Computed values

Hf at the Al position in Al3As4In [P-43m] (alloy with an ordered atomic arrangement) was studied in hybrid DFT (HSE06) (remark: spin-orbit coupling matters here, and is left out; less sure for a partly filled d or f shell; this method missed its lab check), where its transition level above valence band (+1/0) equals 1.64 eV and its transition level below conduction band (+1/0) equals 0.51 eV.

hexagonal 2H-MoS2 (P63/mmc) with S sites 1.56% occupied by P (5.8×10²⁰ dopants/cm³) (non-SOC calculation, bulk layered phase, ordered array of charge-neutral dopants, undoped lattice constants from r2SCAN+rVV10) was studied in LAK on r²SCAN+rVV10 geometries (remark: not checked against measurements), where its Fermi level below the valence band edge equals 0.290 eV and its Fermi level below the conduction band edge equals 1.317 eV.

Within binary-encounter-Bethe (BEB) theory on G0W0 levels//ωB97X-D3(BJ), gaseous SiFClBrI (name: bromochlorofluoroiodosilane) (remark: not checked against measurements) is found to have a total electron-impact ionization cross section at 100 eV of 15.0 Å², a total electron-impact ionization cross section at 200 eV of 11.5 Å², a total electron-impact ionization cross section at 500 eV of 6.61 Å² and a total electron-impact ionization cross section at 1000 eV of 3.97 Å².

A Zn atom (neighbours O at 1.96, 2.03, 2.09 and 2.17 Å; nearest metal Ga at 2.93 Å) in amorphous 1:2:1 indium-gallium-zinc oxide (pristine structure from quench run 5) was studied in LAK ΔSCF on r²SCAN geometries (remark: not checked against measurements; a learned potential made the glass), where its core-level Zn 2p binding-energy shift (relative to its element's mean in the defect-free film) equals 0.63 eV.

A defect pair of a S substitutional and a Sb substitutional in α-germanium (at the measured lattice, charge +1, atom: Sb with 3 Ge at 2.61 to 2.62 Å and 1 S at 3.31 Å, part of the defect) was studied in r²SCAN ΔSCF (remark: such values missed their lab check, which had only other elements; one k-point can split like atoms by about 0.3 eV), where its core-level Sb 3d binding-energy shift (relative to Sb on Ge's site at charge +1) equals -0.81 eV, its initial-state part of the Sb 3d shift (relative to Sb on Ge's site at charge +1) equals -0.86 eV and its final-state (screening) part of the Sb 3d shift (relative to Sb on Ge's site at charge +1) equals 0.05 eV.

Pd on Ti's site in amorphous Ti47N33O20 (mean over sites) was studied in DFT (r2SCAN) (remark: not checked against measurements; a learned potential made the glass; only 2 sites gave a value; sites were chosen for an easy hop of the host's atom), where its binding energy to a neighbouring Ti vacancy (positive if they attract) equals -0.47 eV and its activation energy of the vacancy hop relative to Ti's own (barrier difference less binding) equals -0.18 eV.

Within DFT (r2SCAN), the 14 O atoms (those within 4 Å of the defect) at interstitial H (charge -1; as H on metal; nearest metals In at 1.9 Å, In at 1.9 Å, In at 2.5 Å, In at 3.1 Å and In at 3.4 Å) in amorphous In-Zn oxide (In:Zn = 2:1) (remark: not checked against measurements; a learned potential made the glass; the structure isn't a minimum in HSE06; usually not the lowest form at this charge; includes a lasting rearrangement of the glass; without the cell's charged background, about 0.2 eV higher per unit of positive charge) is found to have a mean initial-state O 1s binding-energy shift (relative to the same atoms without the defect) of -0.03 eV.

HCHO* dissociation to CH2* + O* on CH2CHCH2/Ir(111) with 2.9 CH2CHCH2 species/nm² (1.03 nm² surface supercell) was studied in harmonic transition-state theory on RPBE//rev-vdW-DF2 (remark: any barrier to entering the layer is left out), where its log10 of the reaction probability per collision from the gas (300 °C, if the layer doesn't block it) equals -14.6.

the first intermediate in the aqueous oxidation of the Si-Si bond of Si(OH)3-Si(SiH3)2GeH3 (a cluster model of SiGe) by peracetic acid (3 further explicit waters, etchant at 1 mol/L, multistep oxidation; at this point: adduct) was studied in B3LYP-D4/C-PCM, where its Si-Si distance (bond to the leaving group) equals 2.378 Å.

Within RPBE//r²SCAN+rVV10, the removal of one surface atom as RhF3(g) on initially unpassivated rhodium (111) surface with fluorine adsorbed to an areal density of 5.4 atoms/nm² (surface unit cell of 0.75 nm²) (remark: not checked against measurements; an upper bound; its electronic state is in doubt; r2SCAN+rVV10's magnetism here may be an artefact) is found to have a removal energy (at the easiest site found, with any ligands taken from the surface) of 3.42 eV.

Within hybrid DFT (HSE06), K at the Zn position in zincblende zinc monosulfide [F-43m] (remark: the host's gap may be too narrow; not checked against measurements) is found to have a transition level above valence band (+1/-1) of 0.66 eV and a transition level below conduction band (+1/-1) of 2.71 eV.

Within DFT (r2SCAN), a Zn atom (bonded to 5 O; to 4 O without the defect; 2.42 Å from the defect) at interstitial H (charge -1; as a hydroxyl; nearest metals Zn at 2.2 Å, Zn at 2.4 Å, Zn at 2.4 Å, Zn at 2.5 Å and Zn at 2.6 Å) in amorphous oxide of Ga and Zn in the atomic ratio 1:2 (remark: such values missed their lab check; a learned potential made the glass; metals trap two of the electrons, and in HSE06 such forms are almost never as stable as charge +1; includes a lasting rearrangement of the glass) is found to have a quadrupole coupling C_Q of ⁶⁷Zn of 16.3 MHz and a field-gradient asymmetry η of 0.63.

wurtzite ZnO doped with 25% Be on the cation sites ((0001)-oriented film at 0% epitaxial strain, biaxial, one Zn36Be12O48 special quasirandom structure, uniform switching through the hexagonal layered (h-BN-type) phase) was studied in DFT (LDA) (remark: the same calculation in r2SCAN+rVV10 missed its lab check; real films switch at far lower fields), where its intrinsic coercive field from the path's steepest slope (forward) equals 33.1 MV/cm and its intrinsic coercive field from the path's steepest slope (backward) equals 34.7 MV/cm.

An interstitial Ni atom in zincite (zinc monoxide) (defect charge +2, spin moment 2 μ_B, concentration 1·10²⁰ cm⁻³, neglecting scattering by free electrons and holes) was studied in r²SCAN + T-matrix and Boltzmann transport (remark: this method missed its lab check on dopants that give free carriers; the defect's scattering is probably a little low; leaves out scattering by the defect's spin or reorientation), where its mean phonon-defect scattering rate (1.5 THz) equals 5.9 ns⁻¹, its mean phonon-defect scattering rate (2 THz) equals 62 ns⁻¹, its mean phonon-defect scattering rate (3 THz) equals 81 ns⁻¹ and its mean phonon-defect scattering rate (4 THz) equals 95 ns⁻¹.

Within DD-PBE0 on HSE06 geometries, S on O's site next to Sc on Hf's site in monoclinic HfO2 [P21/c] (charge 0, spin 1/2, on the O site with 3 Hf at a mean 2.08 Å, about C1 symmetry, nucleus: Hf with 6 O at 2.04 to 2.21 Å and 1 S at 2.85 Å, 2.85 Å from the atom with the most spin) (remark: this charge is never the stable one) is found to have a net spin on the atom (in its Voronoi cell) of 0.026 electrons.

Within ωB97M-V/C-PCM//B3LYP-D4 with no outer waters and a literature proton hydration energy, the dissociation of [VO2(C4H6O6)(H2O)3]⁺ into [VO(C4H4O6)(OH)(H2O)2], H2O and H⁺ in water (ligand, in any protonation state: L-tartrate) (remark: the same calculation in ωB97M-V/SMD missed its lab check) is found to have a pKa at 25 °C of -16.6.

Within optB88-vdW//rev-vdW-DF2, the reaction ZrI4* + AlCl2* → AlCl2I* + ZrI3* on Al-terminated D023-ZrAl3(110) (remark: the same calculation in rev-vdW-DF2 missed its lab check) is found to have an activation barrier from the separately adsorbed reactants of 0.38 eV.

Within ωB97M-V/C-PCM//B3LYP-D4, the aqueous cleavage of the Ga-O bond of Ga(OH)2(H2O)-OSn(OH)3 (a cluster model of an oxide of In, Ga, Zn or Sn, such as IGZO or ITO) by acid hydrolysis with H3O⁺ (3 additional explicit water molecules, 1 M etchant, hydrolysis) (remark: this method missed its lab check; the change with temperature is unreliable; a structure keeps a stray imaginary mode; the metal has fewer neighbors than in many solids, so may react far more easily than its film; the metal may hold too few waters; ωB97M-V's barriers on metals are below measured ones; forms with a further bridge, which can be much lower, were left out) is found to have a log10 of the Eyring rate per bond in s⁻¹ (80 °C, 1 mol/L of etchant) of 5.9 and a log10 of the Eyring rate per bond in s⁻¹ (160 °C, 1 mol/L of etchant) of 7.2.

an extra Ni atom in amorphous La2O3 (charge 0, mean over cells' lowest sites) was studied in HSE06 on r²SCAN geometries (remark: not checked against measurements; a learned potential made the glass; charge or spin leaves the guest in some cells; the glass settled further in some cells), where its solution energy (against a free Ni atom) equals -2.62 eV.

Within rev-vdW-DF2, C2H5 adsorbed on Ru(0001) precovered with 1.9 chd per nm² (1.59 nm² cell, chd: 1,3-cyclohexadiene) is found to have a net Bader charge on the adsorbate of -0.30 e, a work function change on adsorption of -0.04 eV and a highest harmonic wavenumber of the adsorbate of 2988 cm-1.

A Zn atom (neighbours O at 1.91, 1.99 and 2.00 Å; H at 1.62 Å; nearest metal In at 3.01 Å; 1.62 Å from the defect) at an O vacancy with one H 3.9 Å away (charge -1; as H on metal; the missing O was bonded to 2 In and 1 Zn; the metals nearest to the vacant site are Ga at 1.1 Å, Zn at 1.8 Å, Zn at 2.0 Å, In at 3.3 Å and Zn at 3.4 Å) in amorphous 3:1:1 indium-gallium-zinc oxide was studied in r²SCAN ΔSCF (remark: not checked against measurements; a learned potential made the glass; it may ionize in a larger cell; metals trap two of the electrons, and in HSE06 such forms are almost never as stable as charge +1; without the cell's charged background, about 0.2 eV higher per unit of positive charge), where its core-level Zn 2p binding-energy shift (relative to its element's mean in the defect-free film) equals -0.02 eV.

gaseous NiCl2(tmeda) (name: dichloro(tetramethylethylenediamine)nickel) was studied in r²SCAN-D4//ωB97X-D3(BJ) (remark: not checked against measurements; a ground state's spin is unsure), where its adiabatic ionization energy equals 7.58 eV.

A defect pair of C at the O position and the Ga self-interstitial in monoclinic gallium sesquioxide (charge +3, at a 3-fold site of O, C1 symmetry, further mode above the host's phonon bands: the only one, largest on an O with 3 Ga as neighbours) was studied in DFT (r2SCAN), where its harmonic wavenumber equals 857 cm-1.

An O atom (bonded to 1 Al at 1.71 Å and 2 Zr at 1.99 to 2.74 Å; bonded to the added Al; 2.1 Å into the monoclinic ZrO2(010) from the electrode's outer plane) at Al on Ti's site (1.0 Å outside the electrode's outer plane) in a stack of monoclinic ZrO2(010) between TiN(001) electrodes with 5.5 more O per nm² was studied in LAK ΔSCF on r²SCAN geometries (remark: atoms' shifts narrowly missed their lab check; one small model of the interface; atoms move off their sites; the oxide's binding energies are probably too high), where its core-level O 1s binding energy (from the Fermi level, calibrated to one measured line) equals 530.41 eV.